## amorphous As₂₇Si₂₃Se₅₀
r2SCAN+rVV10 results
remark: a learned potential made the glass; this method failed its lab check; its conductivities tend to be low
Allen-Feldman thermal conductivity (600 K): 0.153 W/(m K)

## amorphous In40Sn29Ge19Zn12 oxide
r2SCAN+rVV10 results
remark: a learned potential made the glass; this method failed its lab check; its conductivities tend to be low
Allen-Feldman thermal conductivity (100 K): 0.418 W/(m K)
Allen-Feldman thermal conductivity (150 K): 0.547 W/(m K)
Allen-Feldman thermal conductivity (200 K): 0.634 W/(m K)
Allen-Feldman thermal conductivity (250 K): 0.694 W/(m K)
Allen-Feldman thermal conductivity (400 K): 0.788 W/(m K)
Allen-Feldman thermal conductivity (500 K): 0.816 W/(m K)

## amorphous 42Ga₂O₃–26.1In₂O₃–31.9WO₃ (mol%)
r2SCAN+rVV10 results
remark: a learned potential made the glass; this method failed its lab check; its conductivities tend to be low
Allen-Feldman thermal conductivity (600 K): 0.781 W/(m K)

## amorphous 65.3Ga₂O₃–34.7GeO₂ (mol%)
r2SCAN+rVV10 results
remark: a learned potential made the glass; this method failed its lab check; its conductivities tend to be low
Allen-Feldman thermal conductivity (600 K): 0.957 W/(m K)

## amorphous 27.1La₂O₃–25.4Lu₂O₃–16.9Al₂O₃–30.5HfO₂ (mol%)
r2SCAN+rVV10 results
remark: a learned potential made the glass; this method failed its lab check; its conductivities tend to be low
Allen-Feldman thermal conductivity (600 K): 0.833 W/(m K)

## amorphous C₆₁Si₂₆N₁₃ (mass density 2.732 g cm⁻³)
r2SCAN+rVV10 results
remark: a learned potential made the glass; this method failed its lab check; its conductivities tend to be low
Allen-Feldman thermal conductivity (600 K): 1.75 W/(m K)

## amorphous 32Ga₂O₃–32In₂O₃–36.1ZnO (mol%)
r2SCAN+rVV10 results
remark: a learned potential made the glass; this method failed its lab check; its conductivities tend to be low
Allen-Feldman thermal conductivity (100 K): 0.451 W/(m K)
Allen-Feldman thermal conductivity (150 K): 0.585 W/(m K)
Allen-Feldman thermal conductivity (200 K): 0.675 W/(m K)
Allen-Feldman thermal conductivity (250 K): 0.737 W/(m K)
Allen-Feldman thermal conductivity (400 K): 0.831 W/(m K)
Allen-Feldman thermal conductivity (500 K): 0.859 W/(m K)

## amorphous C₅₀Si₅₀ (mass density 2.539 g cm⁻³)
r2SCAN+rVV10 results
remark: a learned potential made the glass; the glass is under strong stress; this method failed its lab check; its conductivities tend to be low
Allen-Feldman thermal conductivity (100 K): 0.514 W/(m K)
Allen-Feldman thermal conductivity (150 K): 0.814 W/(m K)
Allen-Feldman thermal conductivity (200 K): 1.03 W/(m K)
Allen-Feldman thermal conductivity (250 K): 1.17 W/(m K)
Allen-Feldman thermal conductivity (400 K): 1.39 W/(m K)
Allen-Feldman thermal conductivity (500 K): 1.45 W/(m K)

## amorphous 52.2SiO₂–18.5B₂O₃–20.4CaO–8.9Y₂O₃ (mol%)
r2SCAN+rVV10 results
remark: a learned potential made the glass; this method failed its lab check; its conductivities tend to be low
Allen-Feldman thermal conductivity (100 K): 0.400 W/(m K)
Allen-Feldman thermal conductivity (150 K): 0.527 W/(m K)
Allen-Feldman thermal conductivity (200 K): 0.611 W/(m K)
Allen-Feldman thermal conductivity (250 K): 0.669 W/(m K)
Allen-Feldman thermal conductivity (400 K): 0.773 W/(m K)
Allen-Feldman thermal conductivity (500 K): 0.812 W/(m K)

## amorphous 78SiO₂–15.2Al₂O₃–6.7P₂O₅ (mol%)
r2SCAN+rVV10 results
remark: a learned potential made the glass; this method failed its lab check; its conductivities tend to be low
Allen-Feldman thermal conductivity (600 K): 1.10 W/(m K)

## amorphous 93.6HfO₂–6.4La₂O₃ (mol%)
r2SCAN+rVV10 results
remark: a learned potential made the glass; this method failed its lab check; its conductivities tend to be low
Allen-Feldman thermal conductivity (600 K): 0.954 W/(m K)

## amorphous Ge₁₅Te₄₆Se₃₉
r2SCAN+rVV10 results
remark: a learned potential made the glass; this method failed its lab check; its conductivities tend to be low
Allen-Feldman thermal conductivity (600 K): 0.127 W/(m K)

## amorphous 58.8SnO₂–17.6In₂O₃–23.5GeO₂ (mol%)
r2SCAN+rVV10 results
remark: a learned potential made the glass; this method failed its lab check; its conductivities tend to be low
Allen-Feldman thermal conductivity (100 K): 0.409 W/(m K)
Allen-Feldman thermal conductivity (150 K): 0.541 W/(m K)
Allen-Feldman thermal conductivity (200 K): 0.633 W/(m K)
Allen-Feldman thermal conductivity (250 K): 0.698 W/(m K)
Allen-Feldman thermal conductivity (400 K): 0.800 W/(m K)
Allen-Feldman thermal conductivity (500 K): 0.832 W/(m K)

## amorphous 56ZnO–44SnO₂ (mol%)
r2SCAN+rVV10 results
remark: a learned potential made the glass; this method failed its lab check; its conductivities tend to be low
Allen-Feldman thermal conductivity (100 K): 0.452 W/(m K)
Allen-Feldman thermal conductivity (150 K): 0.590 W/(m K)
Allen-Feldman thermal conductivity (200 K): 0.683 W/(m K)
Allen-Feldman thermal conductivity (250 K): 0.747 W/(m K)
Allen-Feldman thermal conductivity (400 K): 0.846 W/(m K)
Allen-Feldman thermal conductivity (500 K): 0.875 W/(m K)

## amorphous Bi70Nb14Ta9Ti7 oxide
r2SCAN+rVV10 results
remark: a learned potential made the glass; this method failed its lab check; its conductivities tend to be low
Allen-Feldman thermal conductivity (600 K): 0.647 W/(m K)

## amorphous Si₀.₈₉Zr₀.₁₁ON₀.₆₆₇
r2SCAN+rVV10 results
remark: a learned potential made the glass; this method failed its lab check; its conductivities tend to be low
Allen-Feldman thermal conductivity (100 K): 0.423 W/(m K)
Allen-Feldman thermal conductivity (150 K): 0.628 W/(m K)
Allen-Feldman thermal conductivity (200 K): 0.779 W/(m K)
Allen-Feldman thermal conductivity (250 K): 0.892 W/(m K)
Allen-Feldman thermal conductivity (400 K): 1.10 W/(m K)
Allen-Feldman thermal conductivity (500 K): 1.17 W/(m K)

## amorphous 43.8ZnO–31.2GeO₂–20.8WO₃–4.2In₂O₃ (mol%)
r2SCAN+rVV10 results
remark: a learned potential made the glass; this method failed its lab check; its conductivities tend to be low
Allen-Feldman thermal conductivity (100 K): 0.368 W/(m K)
Allen-Feldman thermal conductivity (150 K): 0.467 W/(m K)
Allen-Feldman thermal conductivity (200 K): 0.529 W/(m K)
Allen-Feldman thermal conductivity (250 K): 0.572 W/(m K)
Allen-Feldman thermal conductivity (400 K): 0.642 W/(m K)
Allen-Feldman thermal conductivity (500 K): 0.666 W/(m K)

## amorphous 52.7Ta₂O₅–32.1SiO₂–15.3PbO (mol%)
r2SCAN+rVV10 results
remark: a learned potential made the glass; this method failed its lab check; its conductivities tend to be low
Allen-Feldman thermal conductivity (100 K): 0.310 W/(m K)
Allen-Feldman thermal conductivity (150 K): 0.410 W/(m K)
Allen-Feldman thermal conductivity (200 K): 0.482 W/(m K)
Allen-Feldman thermal conductivity (250 K): 0.535 W/(m K)
Allen-Feldman thermal conductivity (400 K): 0.632 W/(m K)
Allen-Feldman thermal conductivity (500 K): 0.666 W/(m K)

## amorphous 69.8HfO₂–26TiO₂–4.2Ta₂O₅ (mol%)
r2SCAN+rVV10 results
remark: a learned potential made the glass; this method failed its lab check; its conductivities tend to be low
Allen-Feldman thermal conductivity (100 K): 0.404 W/(m K)
Allen-Feldman thermal conductivity (150 K): 0.568 W/(m K)
Allen-Feldman thermal conductivity (200 K): 0.695 W/(m K)
Allen-Feldman thermal conductivity (250 K): 0.790 W/(m K)
Allen-Feldman thermal conductivity (400 K): 0.947 W/(m K)
Allen-Feldman thermal conductivity (500 K): 0.997 W/(m K)

## amorphous C57H43 at 2.481 g/cm³
r2SCAN+rVV10 results
remark: a learned potential made the glass; the glass is under strong stress; this method failed its lab check; its conductivities tend to be low
Allen-Feldman thermal conductivity (100 K): 0.406 W/(m K)
Allen-Feldman thermal conductivity (150 K): 0.734 W/(m K)
Allen-Feldman thermal conductivity (200 K): 1.05 W/(m K)
Allen-Feldman thermal conductivity (250 K): 1.33 W/(m K)
Allen-Feldman thermal conductivity (400 K): 1.96 W/(m K)
Allen-Feldman thermal conductivity (500 K): 2.23 W/(m K)

## amorphous Ta69Zr31 oxide
r2SCAN+rVV10 results
remark: a learned potential made the glass; this method failed its lab check; its conductivities tend to be low
Allen-Feldman thermal conductivity (600 K): 0.889 W/(m K)

## amorphous 37.8Ta₂O₅–42.5TiO₂–19.7La₂O₃ (mol%)
r2SCAN+rVV10 results
remark: a learned potential made the glass; this method failed its lab check; its conductivities tend to be low
Allen-Feldman thermal conductivity (100 K): 0.373 W/(m K)
Allen-Feldman thermal conductivity (150 K): 0.510 W/(m K)
Allen-Feldman thermal conductivity (200 K): 0.610 W/(m K)
Allen-Feldman thermal conductivity (250 K): 0.683 W/(m K)
Allen-Feldman thermal conductivity (400 K): 0.804 W/(m K)
Allen-Feldman thermal conductivity (500 K): 0.843 W/(m K)

## amorphous Hf₀.₆₇Si₀.₂₈Al₀.₀₅O₀.₇₉N₀.₇₉
r2SCAN+rVV10 results
remark: a learned potential made the glass; this method failed its lab check; its conductivities tend to be low
Allen-Feldman thermal conductivity (600 K): 0.853 W/(m K)

## amorphous Al38Y32Si30 oxynitride with 13% N
r2SCAN+rVV10 results
remark: a learned potential made the glass; this method failed its lab check; its conductivities tend to be low
Allen-Feldman thermal conductivity (100 K): 0.440 W/(m K)
Allen-Feldman thermal conductivity (150 K): 0.626 W/(m K)
Allen-Feldman thermal conductivity (200 K): 0.757 W/(m K)
Allen-Feldman thermal conductivity (250 K): 0.851 W/(m K)
Allen-Feldman thermal conductivity (400 K): 1.01 W/(m K)
Allen-Feldman thermal conductivity (500 K): 1.06 W/(m K)